Formula  Space group  Case  Theory  Remark  Result
the gas-phase dissociative electron attachment e⁻ + Ru(Me-amd) → Ru⁻ + Me-amd  -  Me-amd: N,N'-dimethylacetamidinato  ωB97M-V//ωB97X-D3(BJ)  not checked against measurements; a ground state's spin is unsure; an atom's spin-orbit lowering may be too small  0 K thermochemical limit for the reaction 2.03 eV
single F-for-O substitution in a low-density model of amorphous InGaZnO4 at 5.53 g/cm³  -  O site originally coordinated by Ga (1.86 Å), Zn (1.96 Å) and In (2.11 Å)  DFT-HSE06  a learned potential made the glass; not checked against measurements; one site in one model; includes a lasting rearrangement of the glass  (-1/+1) defect level below the bottom of the conduction band -0.26 eV
gaseous YCl3(NH3)⁺  -  doublet, cation of: amminetrichloroyttrium  ωB97X-D3(BJ)  -  shortest central atom–ligand distance d(Y–Cl) 2.386 Å; center-to-ligand d_max(Y–Cl) 2.535 Å; distance between the yttrium and nitrogen atoms 2.429 Å; narrowest Cl–Y–Cl angle 63 degrees; maximum Cl-Y-Cl angle 130 degrees; smallest angle between Y–Cl and Y–N bonds at the same Y atom 107 degrees
amorphous AlN  -  one N2 molecule  r²SCAN on r²SCAN+rVV10 geometries  not checked against measurements; a learned potential made the glass; for the intact gas, which may also react with the glass; in some cells the gas is partly an ion, which semilocal DFT favours  ΔE_sol (free gas → lowest-energy site, negative if exothermic, median over 5 cells) 2.86 eV
gaseous MoCl(CO)5⁻  -  singlet, anion of: pentacarbonylchloromolybdenum  ωB97X-D3(BJ)  -  charge on the Mo atom from Hirshfeld population analysis (HPA) 0.17 e; charge on the Cl atom from Hirshfeld population analysis (HPA) -0.46 e; minimum Hirshfeld charge on a single CO ligand -0.27 e; highest q_Hirshfeld among the carbonyl ligands -0.11 e
reaction Ti(N(CH3)2)4* → Ti(CH3NCH2)(N(CH3)2)3* + H* on Si-terminated TiSi(210) (axes b < c < a)  -  -  harmonic transition-state theory on r²SCAN+rVV10//rev-vdW-DF2  the same calculation in rev-vdW-DF2 missed its lab check on barriers  log10(k1/s⁻¹), forward step, T = 200 °C 6.2; log10(k1/s⁻¹), forward step, T = 300 °C 7.3; log10(k1/s⁻¹), forward step, T = 400 °C 8.1; log10 of the reverse rate coefficient in s⁻¹ per surface site at 300 °C, for unit coverages of the reacting species 8.4; common logarithm of the reaction probability per molecule striking the surface from the gas at 300 °C 0.0
reaction Ni(Cp)* + H* → Ni* + CpH* on Al/Ni-terminated NiAl(110)  -  -  RPBE//rev-vdW-DF2  the saddle is only one stage's, and another may be higher; DFT didn't follow the whole path  activation barrier with respect to the separately adsorbed reactants 2.83 eV
alpha-quartz SiO2  #154  V(O)-Hf(Si) complex, charge 0, atom: O with 1 Si at 1.61 Å and 1 Hf at 1.90 Å, 1.9 Å from the defect  PBEsol ΔSCF on r²SCAN geometries  such values missed their lab check  O 1s core-electron binding energy shift (ΔCEBE) relative to the pristine lattice -0.69 eV
Ga-Zn-O in the amorphous phase (Ga:Zn at. ratio 1:5)  -  Zn atom (bonded to 4 O; 3.99 Å from the defect) at an O vacancy holding one H (charge +1; as H on metal; the missing O was bonded to 2 Ga and 1 Zn; nearest metals Ga at 1.7 Å, Zn at 1.8 Å, Ga at 3.0 Å, Zn at 3.5 Å and Zn at 3.5 Å)  DFT-r2SCAN  such values missed their lab check; a learned potential made the glass; includes a lasting rearrangement of the glass  ⁶⁷Zn quadrupolar coupling constant C_Q 16.3 MHz; quadrupole asymmetry parameter η 0.87
bond scission in Mo(NH)Cl4* to give MoCl4* and NH* on a β-Mo2N(001) slab terminated by Mo and N atoms  -  -  rev-vdW-DF2  this method puts whole depositions too far uphill  reaction energy relative to isolated adsorbed species, without coadsorbate interactions -0.49 eV
CsCl-type NiAl(110) on both sides of 15 atomic planes of Ta-terminated rock-salt TaN(111)  -  stack listed bottom to top, 8:11:8 surface unit cells, maximum strain 2.4%, twist between close-packed rows of successive crystals 8° then 8°  RPBE  the same calculation in r2SCAN missed its lab check; an idealized interface; a layer is distorted or partly rebuilt; a lower structure may exist  work of adhesion between TaN and upper NiAl 3.45 J/m2
gaseous As(O)H⁺  -  doublet, rearranged, cation of: hydridooxoarsenic  ωB97X-D3(BJ)  -  charge on the As atom from Hirshfeld population analysis (HPA) 0.88 e; charge on the O atom from Hirshfeld population analysis (HPA) -0.14 e; charge on the H atom from Hirshfeld population analysis (HPA) 0.27 e; Hirshfeld spin population ρ_spin(As) 0.91; Hirshfeld spin population ρ_spin(O) 0.08; Hirshfeld spin population ρ_spin(H) 0.02
adsorbed BF3 on Mo(110)  -  -  optB88-vdW//rev-vdW-DF2  the same calculation in rev-vdW-DF2 missed its lab check on binding energies  adsorption free energy in the harmonic approximation at 200 °C and 10 Pa 0.52 eV; adsorption free energy in the harmonic approximation at 300 °C and 10 Pa 0.76 eV; adsorption free energy in the harmonic approximation at 400 °C and 10 Pa 1.00 eV
Li/Ta co-substituted wurtzite AlN with cation-site fractions of 12.5% Li and 12.5% Ta  -  fully relaxed, single Al36Li6Ta6N48 SQS  DFT-HSE06  not checked against measurements  a-axis length 3.206 Å; c lattice parameter 4.863 Å
a 5-layer stack of WSe2 in AbA BcB CbC BaB AcA stacking  -  sites lettered from the bottom, anions in capitals  optB86b-vdW  not checked against measurements  energy of the valence band top measured from the vacuum level above -5.126 eV; CB edge position vs. top vacuum level -4.069 eV
SiCl adspecies on the Si termination of CoSi2(111)  -  -  rev-vdW-DF2  this method missed its lab check  ΔEf (vs. SiH4(g), HCl(g), H2(g)) -1.47 eV